Computed values

Formula & Space group & Case & Functional & Remark & Result \\
\hline
ZrTaW₄ & P6₃mc & - & EAM (force field) & - & bulk modulus B 227 GPa \\
ZnIr₂Se₄ & I4₁/amd & selenium-site sulfur (S_Se), 1 in 16 & r2SCAN meta-GGA & - & lattice constant a 7.407 Å; lattice parameter c 10.48 Å; ⟨dNN⟩ (dopant site, 4-fold coordination) 2.411 Å; atomic volume change ΔΩ/Ω0 -0.920 % \\
Sr₃TaGa₂O₉ & P-3m1 & gallium-site germanium (Ge_Ga), 1 in 4 & HSE06 hybrid DFT & - & electronic density of states near the Fermi level (within about 0.4 eV) 0.286 states/eV per atom \\
ordered Bi₂Se₀.₅STe₁.₅ & Pm & - & HSE06+D3(BJ) & - & theoretical bandgap energy 0.62 eV \\
BaPdGe₃(100) & I4mm & 9.1 Å film & optB88-vdW & doubtful: it includes the strain energy of another functional's geometry & specific surface energy 0.78 J/m² \\
Y₄SiAs₂Se & I-4m2 & - & rev-vdW-DF2 & - & electronic density of states near the Fermi level (within about 0.4 eV) 0.206 states/eV per atom \\
Sr₂Cu & I4/mcm & copper-site manganese (Mn_Cu), 1 in 8 & DFT-LDA & - & substitution energy E_sub 1.61 eV \\
LuAlNb₂O₈ & P1 & niobium-site tantalum (Ta_Nb) (6-fold site), 1 in 6 & N12 & doubtful: it includes the strain energy of another functional's geometry & substitution energy E_sub -0.50 eV \\
Sc₃GeTe₂(001) & Fddd & 18.0 Å film & HSE06 hybrid DFT & - & workfunction 3.63 eV \\
Au₄CuGa(100) & Cmmm & 8.3 Å film & DFT (PBEsol) & - & electronic density of states near the Fermi level (within about 0.2 eV) 0.289 states/eV per atom \\
TaAs (tantalum monoarsenide) & I4₁md & tantalum-site niobium (Nb_Ta), 1 in 18 & r2SCAN meta-GGA & - & substitution energy E_sub -0.33 eV \\
CsTe₂O₆ & Fd-3m & neutral missing oxygen atom (v_O), 36-atom cell & HSE06 hybrid DFT & - & electronic density of states near the Fermi level (within about 0.4 eV) 0.025 states/eV per atom \\